W2VN3 in Immm by revPBE (remark: not the ground state) → N(E) within ~0.2 eV of E_F 0.630 states/eV per atom, spin polarization near the Fermi level 39.41 %, maximum atom-resolved spin moment 1.667 μ_B
TaWCN in R3m by TPSS → N(E) within ~0.2 eV of E_F 0.313 states/eV per atom, average v_F 6.795 10⁵ m/s
PbSn in P2/c, no. 13 by LDA → N(E) within ~0.2 eV of E_F 0.569 states/eV per atom, average v_F 9.716 10⁵ m/s
TaNbN₂ in C2/m, no. 12, -1.5% biaxial strain in the (001) plane by GGA-PBE → N(E) within ~0.2 eV of E_F 0.184 states/eV per atom, ΔE vs. the undeformed cell 10.18 meV atom⁻¹, average in-plane normal stress (+ tensile, − compressive) -10.49 GPa